{"compound": "Pb₃S₉SrTa₂", "space_group": "P-3m1", "method": "evGW@r2SCAN", "calculated direct gap E_g,dir [eV]": 1.627}
{"compound": "AgPSeTe", "space_group": "R3m", "method": "SCAN+rVV10", "calculated direct gap E_g,dir [eV]": 0.150}
{"compound": "AgLiS₄Sc₂", "space_group": "Ima2", "system": "using the Sc₂LiAgSe₄ cell parameters", "method": "r2SCAN", "calculated direct gap E_g,dir [eV]": 1.360}
{"compound": "Pb₅S₅SeSn", "space_group": "Pm", "method": "HSE06", "calculated direct gap E_g,dir [eV]": 0.277}
{"compound": "C₁₄H₁₈Br₂At₂N₂", "space_group": "P-1", "system": "uniaxial strain ε = +0.75% along [100]", "method": "HSE06", "calculated direct gap E_g,dir [eV]": 3.540}
{"compound": "As₃AuO₆", "space_group": "P2/m", "method": "r2SCAN", "calculated direct gap E_g,dir [eV]": 0.951}
{"compound": "ZrSnSi2O8", "space_group": "I-4", "method": "PBEsol", "calculated direct gap E_g,dir [eV]": 2.969}
{"compound": "C₆H₁₀N₂O₄", "space_group": "Ibam", "system": "under an applied pressure of 3 GPa", "method": "HSE06+D3(BJ)", "calculated direct gap E_g,dir [eV]": 2.415}